Simulation summary

Formula  Space group  System  Functional  Remark  Result
aqueous cleavage of the Si-O bond of Si(OH)2-O in the ring Si(OH)2O(SiH2O)4 (a cluster model of SiO2) by H3PO4  -  3 additional explicit water molecules, 1 M etchant, associative mechanism  ωB97M-V/C-PCM//B3LYP-D4  this method missed its lab check; the change with temperature is unreliable  log₁₀(k_TST/s⁻¹) per bond (80 °C, [etchant] = 1 M) 1.8; log₁₀(k_TST/s⁻¹) per bond (160 °C, [etchant] = 1 M) 1.8
zinc-blende ZnSe  F-43m  Hf on Zn's site, in the growth that favours it most, with chemical potentials relative to the elements of -1.25 eV for Hf and 0 eV for Zn  r2SCAN with HSE06 band edges + a polaron self-interaction correction  not checked against measurements  defect formation energy of the +1 charge state for E_F at the valence band edge 0.54 eV
an extra Y atom in amorphous SiO2  -  charge +3, Fermi level at mid-gap, mean over cells' lowest sites  r2SCAN+rVV10 on r2SCAN geometries  not checked against measurements; a learned potential made the glass  solution energy referenced to bulk Y 0.39 eV; solution energy relative to a free Y atom -3.95 eV
neutral Li atom interacting with a neutral Ne atom in vacuum  -  spin-polarized (unrestricted), lowest state found  scalar-relativistic r2SCAN  -  S² expectation value at an internuclear distance of 0.05 Å 0.77; S² expectation value at an internuclear distance of 0.07 Å 0.77; S² expectation value at an internuclear distance of 0.1 Å 0.76; S² expectation value at an internuclear distance of 0.125 Å 0.75; S² expectation value at an internuclear distance of 0.15 Å 0.75; S² expectation value at an internuclear distance of 0.2 Å 0.75
protolysis reaction Rh(CH2CHCH2)3(g) + CH3CH(CH3)OH(g) → Rh(CH3CH(CH3)O)(CH2CHCH2)2(g) + CH3CHCH2(g)  -  -  transition-state theory with Eckart tunneling on r2SCAN-D4//ωB97X-D3(BJ)  the same calculation in ωB97M-V missed its lab check on rates  log10 k at 100 °C (high-pressure limit, k in cm³ molecule⁻¹ s⁻¹) -21.3; log10 k at 200 °C (high-pressure limit, k in cm³ molecule⁻¹ s⁻¹) -20.3; log10 k at 300 °C (high-pressure limit, k in cm³ molecule⁻¹ s⁻¹) -19.6; log10 k at 400 °C (high-pressure limit, k in cm³ molecule⁻¹ s⁻¹) -19.0
O interstitial in an amorphous In-Zn mixed oxide (In:Zn = 2:1 by moles of metal)  -  peroxide configuration when the defect charge is 0, one O coordinated by Zn (2.08 Å) and two In (2.18, 2.44 Å), the other by two In (2.26, 2.27 Å), Fermi energy at the conduction band edge, relative to ½O2  HISS  a learned potential made the glass; not checked against measurements, and a related check on crystals missed; a single hole may be bound too weakly; one site in one model; includes a lasting rearrangement of the glass  charged-state formation energy (q = -1) 0.61 eV
Ga2O3 with an amorphous structure  -  Ga atom (bonded to 4 O; 3.69 Å from the defect) at an O vacancy holding one H (charge +1; as H on metal; the missing O was bonded to 3 Ga; nearest metals Ga at 1.8 Å, Ga at 2.0 Å, Ga at 2.3 Å, Ga at 3.1 Å and Ga at 3.2 Å)  LAK on r2SCAN geometries  such values missed their lab check; a learned potential made the glass  C_Q(⁷¹Ga) -16.5 MHz
the gas-phase ligand exchange ZnCl2 + SiH3N(CH3)2 → Zn(N(CH3)2)Cl + SiH3Cl  -  -  PW6B95-D3(BJ)//ωB97X-D3(BJ)  not checked against measurements  ΔH_r(T = 298 K) 74.1 kJ mol⁻¹
surface reaction between MoCl5* and AlH3* giving AlH3Cl* and MoCl4* on molybdenum (110)  -  -  harmonic transition-state theory on optB88-vdW//rev-vdW-DF2  the same calculation in rev-vdW-DF2 missed its lab check on barriers; only an estimate, as no saddle converged  log10 of the forward rate constant in s⁻¹ at 200 °C, per site at unit coverages 7.7; log10 of the forward rate constant in s⁻¹ at 300 °C, per site at unit coverages 8.6; log10 of the forward rate constant in s⁻¹ at 400 °C, per site at unit coverages 9.2
clean Si(001)-2×1  -  band of the Si-C stretch of CH3 bonded to Si (mixed with the wag of SiH2 bonded to C and Ge; one mode per cell) at the reacting site after the step SiH3CH3(g) → SiH2CH3* + H* (at the two atoms of one dimer (bare Si and bare Ge)), 2.4 nm² cell  rev-vdW-DF2  not checked against measurements; the product may have lower forms  IR intensity per cell from the dynamic dipole normal to the surface 15 km/mol
2-atom W cluster on α-cristobalite SiO2(101) at 4.9 F nm⁻²  -  non-reacted adsorption configuration  HSE06+D3(BJ)//r2SCAN+rVV10  the same calculation in r2SCAN+rVV10 missed its lab check; rests on an intact structure that is metastable against reacting with the surface; the flat form isn't level  energy of the heaped or upright form less the flat-lying form 0.49 eV
the reaction SiHBr3* → SiHBr2* + Br* on Si-terminated hexagonal MoSi2(10-11)  -  -  RPBE//rev-vdW-DF2  the saddle is mainly another motion than the bond's breaking; further bonds break past the saddle; the reactant is unbound in this method, so this means little  energy barrier for the surface reaction from the adsorbed initial state 0.60 eV
RhAl  Pm-3m  (110) surface  rev-vdW-DF2  not checked against measurements  electron work function 5.04 eV
freestanding (10-10)-oriented film of wurtzite ZnO (P63mc, 6 cation layers thick)  -  2 by 1 cell, each surface having taken up 3 H2O for every 34 Å²  one-shot HSE06 on r2SCAN+rVV10 orbitals and geometries  the same calculation in r2SCAN+rVV10 missed its lab check  specific surface energy (mean of both faces, relative to the crystal and free H2O at 0 K) -0.44 J m⁻²; reaction energy per H2O taken up by the bare film (negative if exothermic) -1.012 eV
amorphous HfO2 with 6.7 OH/nm²  -  reaction [C6H13S]* + HfCl4 → Cl* + [C6H13S]HfCl3 at a full inhibitor layer of hexanethiol (bound by HexSH + OH* → C6H13S* + H2O; 4.2 per nm²), 1.19 nm² periodic slab, gas held at 10 Pa  transition-state theory on rev-vdW-DF2//r2SCAN+rVV10  not checked against measurements; from a constrained structure, not a true saddle; in the adsorbed product the ligand only bridges to the surface; one patch of a glass that a learned potential made; other bonds change too; the top may be a constrained point on the way into the layer; with estimated vibrations  log10 of the rate constant of the reverse reaction in s⁻¹ at 250 °C 7.1
CH3C(CH3)O* → CH3CCH3* + O* on C49 TiSi2(021) (Si-terminated, a < c < b setting)  -  -  rev-vdW-DF2  -  length of the breaking C-O bond in the transition state 2.04 angstrom; absolute value of the transition-state imaginary frequency, frozen slab 128 1/cm; net charge on the adsorbate at the saddle point (Bader partitioning) -1.49 e; ZPE difference between transition state and initial state -0.09 eV
Al2Ti  Cmmm  r2SCAN structure, axes a < c < b  r2SCAN meta-GGA  -  areal ballistic conductance for transport normal to the (111) plane 0.418 ×10¹⁵ S/m²
Nb  Im-3m  gold on the niobium sublattice at the γ_us configuration for (110) slip by 1/2[1-11]  r2SCAN meta-GGA  not checked against measurements  E_seg at the site nearest the fault plane, negative for binding 0.212 eV; segregation energy at the lowest-energy site near the fault (negative = bound) 0.072 eV; Δγ per 1% of sites (dilute random solution estimate) 20.5 mJ/m²
fcc-Cu(111)/B32-LiAl(110) interface  -  listed bottom to top, common cell with 10:2 surface unit cells, peak strain 1.2%, successive crystals' close-packed directions rotated 6°  PBEsol + Landauer transport  the same calculation in r2SCAN missed its lab check on sharp joins of pure metals; an idealized interface  specific resistance (resistance × area) 7.15 fΩ m²; mean reflection coefficient for electrons arriving from the bottom Cu layer 90.6 %; R̄ (incident from the upper LiAl) 59.0 %; areal Landauer conductance 0.1046 ×10¹⁵ S/m²
cation-codoped polar orthorhombic Hf0.5Zr0.5O2 containing Lu (6.25% of cation sites) and Ta (6.25% of cation sites)  -  σ = 0, Hf14Zr14Lu2Ta2O64 SQS (one configuration), lowest path found for P reversal of 32 f.u., no constraint on the path  DFT (PBEsol)  not checked against measurements; its saddle is one of uniform reversal  ΔE_sw (switching barrier) 51.1 meV per formula unit
amorphous In-Ga-Zn oxide (In:Ga:Zn = 4:2:3)  -  O atom (bonded to 2 In and 1 Zn; 1.86 Å from the defect) at interstitial H (charge +1; as a hydroxyl; nearest metals Zn at 2.4 Å, Zn at 2.5 Å, Zn at 2.6 Å, In at 2.8 Å and In at 3.6 Å)  LAK on r2SCAN geometries  such values missed their lab check; a learned potential made the glass; includes a lasting rearrangement of the glass  ¹⁷O quadrupolar coupling constant C_Q 3.81 MHz
an adlayer of Al(CH3) on Ir(211)  -  1.09 nm² cell  RPBE//rev-vdW-DF2  not checked against measurements; a forced packing, past saturation  average formation energy per adsorbate with respect to solid Al, CH4 gas and H2 gas, 11.9 adsorbates/nm² -0.36 eV; average formation energy per adsorbate with respect to solid Al, CH4 gas and H2 gas, 12.8 adsorbates/nm² -0.11 eV
the gas-phase reaction Cr(dmp)3 → Cr(dmp)2 + dmp  -  dmp: 3-dimethylaminopropyl  a collision-limit estimate on ωB97M(2)//PBE0-D3(BJ)  not checked against measurements  maximum possible log10 k∞ at 200 °C, k∞ in s⁻¹ 3.5; maximum possible log10 k∞ at 300 °C, k∞ in s⁻¹ 6.8; maximum possible log10 k∞ at 400 °C, k∞ in s⁻¹ 9.0
surface decomposition of SiH2* to SiH* + H* on the Si termination of Mo5Si3(110)  -  -  r2SCAN+rVV10//rev-vdW-DF2  the same calculation in rev-vdW-DF2 missed its lab check  energy barrier for the surface reaction from the adsorbed initial state 0.19 eV
gaseous Ti(NMe2)  -  -  r2SCAN-D4//PBE0-D3(BJ)  -  relative energy of the broken-symmetry doublet (quartet = 0) 40.7 kJ mol⁻¹
(01-12) surface of α-AlF3 at its pentacoordinate site  -  top Al atom (originally bonded to 5 F) carrying 1 hfac (the surface has 1 F fewer), 1.92 nm² surface cell  r2SCAN+rVV10  -  Bader partial charge on the aluminum atom 2.66 e; Σq_Bader over the ligands -0.85 e; outward relaxation of the Al atom 0.19 angstrom; shortest Al-surface bond distance, d_min 1.79 angstrom; number of remaining Al–surface bonds 5
amorphous ternary oxide containing gallium and zinc in a mole ratio of 1 to 5  -  Zn atom (neighbours O at 1.91, 1.91 and 1.95 Å; nearest metal Zn at 2.82 Å; 2.28 Å from the defect) at an O vacancy (charge +2; the missing O was bonded to 1 Ga and 2 Zn; nearest metals Zn at 2.3 Å, Zn at 2.6 Å, Zn at 2.7 Å, Zn at 2.7 Å and Ga at 3.1 Å)  LAK ΔSCF on r2SCAN geometries  not checked against measurements; a learned potential made the glass; includes a lasting rearrangement of the glass; without the cell's charged background, about 0.2 eV higher per unit of positive charge  XPS chemical shift ΔE_b of the Zn 2p level relative to its mean in the defect-free film 0.55 eV
Sn on S's site in free-standing monolayer 2H-MoS2  -  -  r2SCAN+rVV10  -  charge state with the lowest formation energy at midgap E_F 0.00 e
amorphous solid TiC  -  quenched from the melt, no thermal motion  LDA + Kubo-Greenwood on PBEsol geometries  the same calculation in r2SCAN missed its lab check on glasses; some light atoms bonded to each other; not fully relaxed; a learned potential made the glass  residual (temperature-independent) part of the resistivity 230 μΩ·cm
gas-phase dissociation Ru(Me-amd)2(CO)2⁻ → Ru(Me-amd)2(CO)⁻ (rearranged) + CO  -  Me-amd: N,N'-dimethylacetamidinato  ωB97M-V//ωB97X-D3(BJ)  not checked against measurements  ΔE of dissociation at 0 K 1.03 eV
amorphous In2O3  -  O atom (bonded to 3 In at 2.05 to 2.11 Å), defect-free, quenched sample 1  r2SCAN with semicore states  such values missed their lab check; a learned potential made the glass  ¹⁷O quadrupolar coupling constant C_Q 4.31 MHz
the asymmetric 50.1° grain boundary (2 -3 0)/(-2 8 -7) (Σ39) in CsCl-type RuAl  -  -  PBEsol + Landauer transport  the same calculation in r2SCAN missed its lab check on pure metals' clean boundaries  specific resistance (resistance × area) 1.33 fΩ m²; mean probability of electron backscattering into the (2 -3 0) grain for incidence from that grain 64.3 %; mean probability of electron backscattering into the (-2 8 -7) grain for incidence from that grain 64.6 %; areal Landauer conductance 0.4846 ×10¹⁵ S/m²